When an O atom (neighbours Ga at 2.04 Å (which has 5 O), In at 2.21 Å (6 O), In at 2.27 Å (6 O), In at 2.29 Å (6 O)) in amorphous In-Ga-Zn-O (In:Ga:Zn = 2:1:2) (pristine, quenched model 7, 1 eV broadening, energies calibrated against the measured ZnO peak) is calculated with r2SCAN with a full core hole (remark: not checked against measurements; a learned potential made the glass), the O K-edge absorption cross section at the 1st of 2 peaks is 0.99 Mb and the maximum cross-section σ<sub>max</sub> of O K-edge absorption peak 2 of 2 is 0.78 Mb. We ran r2SCAN with half a core hole on an O atom (neighbours Ga at 1.87 Å (which has 4 O), Ga at 1.90 Å (3 O), Zn at 2.05 Å (4 O); 2.06 Å from the defect) at an O vacancy (charge 0; the missing O was bonded to 2 Ga and 1 Zn; nearest metals Ga at 1.4 Å, Zn at 1.9 Å, Ga at 2.0 Å, Ga at 3.3 Å and Ga at 3.4 Å) in amorphous gallium zinc oxide with an atomic Ga:Zn ratio of 1:1 (spectral broadening 1 eV, measured ZnO peak used as the energy calibration standard) (remark: not checked against measurements; a learned potential made the glass) and found that its O K-edge absorption cross section at the 1st of 2 peaks is 1.23 Mb and its maximum cross-section σ<sub>max</sub> of O K-edge absorption peak 2 of 2 is 0.47 Mb. When an O atom (neighbours Zn at 2.01 Å (which has 4 O), In at 2.09 Å (4 O), In at 2.24 Å (5 O), In at 2.28 Å (6 O); 2.61 Å from the defect) at an O vacancy (charge 0; the missing O was bonded to 3 In and 1 Zn; nearest metals Zn at 1.6 Å, In at 2.1 Å, In at 2.3 Å, In at 2.8 Å and In at 2.9 Å) in amorphous In-Ga-Zn-O (In:Ga:Zn = 5:1:6) (spectral broadening 1 eV, measured ZnO peak used as the energy calibration standard) is calculated with r2SCAN with a full core hole (remark: not checked against measurements; a learned potential made the glass), the O K-edge absorption cross section at the 1st of 4 peaks is 1.14 Mb, the maximum cross-section σ<sub>max</sub> of O K-edge absorption peak 2 of 4 is 0.65 Mb, the peak absorption cross section σ<sub>peak</sub> at the oxygen K edge (3rd peak out of 4) is 0.47 Mb and the maximum cross-section of the 4th of 4 peaks in the O K-edge absorption spectrum is 0.45 Mb. We ran LAK with a full core hole on r2SCAN geometries on an O atom (neighbours Ga at 1.80 Å (which has 4 O), Zn at 1.90 Å (4 O), Zn at 1.97 Å (5 O)) in amorphous gallium zinc oxide with an atomic Ga:Zn ratio of 2:1 (pristine, quenched model 7, 1 eV broadening, energies calibrated against the measured ZnO peak) (remark: not checked against measurements; a learned potential made the glass) and found that its O K-edge absorption cross section at the 1st of 2 peaks is 0.88 Mb and its maximum cross-section σ<sub>max</sub> of O K-edge absorption peak 2 of 2 is 0.45 Mb. When an O atom (neighbours Ga at 1.86 Å (which has 4 O), Ga at 1.89 Å (5 O), In at 2.10 Å (5 O); 2.72 Å from the defect) at an O vacancy (charge 0; the missing O was bonded to 2 Ga; nearest metals Ga at 1.6 Å, Ga at 1.7 Å, Ga at 2.6 Å, In at 3.3 Å and In at 3.5 Å) in amorphous In-Ga oxide (In:Ga = 1:2) (1 eV broadening, energy scale calibrated to ZnO's measured peak) is calculated with LAK with a full core hole on r2SCAN geometries (remark: not checked against measurements; a learned potential made the glass), the O K-edge absorption cross section at the 1st of 3 peaks is 1.22 Mb, the maximum cross-section σ<sub>max</sub> of O K-edge absorption peak 2 of 3 is 0.63 Mb and the peak absorption cross section σ<sub>peak</sub> at the oxygen K edge (3rd peak out of 3) is 0.44 Mb. We ran r2SCAN with a full core hole on an O atom (neighbours Ga at 1.80 Å (which has 4 O), Zn at 1.89 Å (4 O), In at 2.05 Å (5 O)) in amorphous In-Ga-Zn-O (In:Ga:Zn = 1:2:1) (lower-energy rearrangement of defect-free quenched sample 5, with a broadening of 1 eV, photon energies calibrated to the peak measured for ZnO) (remark: not checked against measurements; a learned potential made the glass) and found that its O K-edge absorption cross section at the 1st of 2 peaks is 0.85 Mb and its maximum cross-section σ<sub>max</sub> of O K-edge absorption peak 2 of 2 is 0.79 Mb. When an O atom (neighbours Zn at 1.85 Å (which has 3 O), Zn at 2.02 Å (4 O), Zn at 2.02 Å (4 O), In at 2.14 Å (5 O)) in amorphous In-Ga-Zn-O (In:Ga:Zn = 1:1:2) (lower-energy rearrangement of defect-free quenched sample 7, with a broadening of 1 eV, photon energies calibrated to the peak measured for ZnO) is calculated with r2SCAN with half a core hole (remark: not checked against measurements; a learned potential made the glass), the O K-edge absorption cross section at the 1st of 3 peaks is 0.96 Mb, the maximum cross-section σ<sub>max</sub> of O K-edge absorption peak 2 of 3 is 1.11 Mb and the peak absorption cross section σ<sub>peak</sub> at the oxygen K edge (3rd peak out of 3) is 0.62 Mb. When the mean spectrum of 64 random O atoms in amorphous In-Zn oxide (In:Zn = 2:1) (defect-free, 1 eV broadening, energy scale calibrated to ZnO's measured peak) is calculated with r2SCAN with half a core hole (remark: not checked against measurements; a learned potential made the glass), the O K-edge absorption cross section at the 1st of 2 peaks is 0.95 Mb and the maximum cross-section σ<sub>max</sub> of O K-edge absorption peak 2 of 2 is 0.87 Mb. When an O atom (neighbours In at 2.08 Å (which has 5 O), In at 2.11 Å (5 O), In at 2.18 Å (6 O); 2.24 Å from the defect) at an O vacancy (charge +2; the missing O was bonded to 3 In; nearest metals In at 2.2 Å, In at 2.3 Å, In at 2.5 Å, In at 3.4 Å and In at 3.4 Å) in amorphous indium gallium oxide with an atomic In:Ga ratio of 2:1 (spectral broadening 1 eV, measured ZnO peak used as the energy calibration standard) is calculated with r2SCAN with half a core hole (remark: not checked against measurements; a learned potential made the glass), the O K-edge absorption cross section at the 1st of 3 peaks is 1.31 Mb, the maximum cross-section σ<sub>max</sub> of O K-edge absorption peak 2 of 3 is 0.85 Mb and the peak absorption cross section σ<sub>peak</sub> at the oxygen K edge (3rd peak out of 3) is 0.69 Mb. When an O atom (neighbours In at 2.08 Å (which has 5 O), In at 2.22 Å (5 O), In at 2.25 Å (5 O), In at 2.36 Å (6 O)) in amorphous In-Ga-Zn-O (In:Ga:Zn = 10:1:1) (pristine, quenched model 5, 1 eV broadening, energies calibrated against the measured ZnO peak) is calculated with r2SCAN with half a core hole (remark: not checked against measurements; a learned potential made the glass), the O K-edge absorption cross section at the 1st of 3 peaks is 1.43 Mb, the maximum cross-section σ<sub>max</sub> of O K-edge absorption peak 2 of 3 is 0.92 Mb and the peak absorption cross section σ<sub>peak</sub> at the oxygen K edge (3rd peak out of 3) is 0.76 Mb. We ran r2SCAN with half a core hole on an O atom (of a hydroxyl; neighbours Zn at 2.07 Å (which has 4 O), In at 2.16 Å (5 O), In at 2.20 Å (6 O); H at 0.966 Å; 0.97 Å from the defect) at interstitial H (charge +1; as a hydroxyl; nearest metals Zn at 2.5 Å, Zn at 2.6 Å, In at 2.6 Å, In at 2.6 Å and Zn at 2.8 Å) in amorphous indium zinc oxide with an atomic In:Zn ratio of 1:2 (spectral broadening 1 eV, measured ZnO peak used as the energy calibration standard) (remark: not checked against measurements; a learned potential made the glass) and found that its O K-edge absorption cross section at the 1st of 2 peaks is 1.12 Mb and its maximum cross-section σ<sub>max</sub> of O K-edge absorption peak 2 of 2 is 1.13 Mb. We ran r2SCAN with a full core hole on an O atom (neighbours In at 2.12 Å (which has 5 O), In at 2.18 Å (5 O), In at 2.18 Å (6 O), In at 2.24 Å (6 O)) in amorphous indium zinc oxide with an atomic In:Zn ratio of 5:1 (pristine, quenched model 5, 1 eV broadening, energies calibrated against the measured ZnO peak) (remark: not checked against measurements; a learned potential made the glass) and found that its O K-edge absorption cross section at the 1st of 2 peaks is 1.12 Mb and its maximum cross-section σ<sub>max</sub> of O K-edge absorption peak 2 of 2 is 0.77 Mb.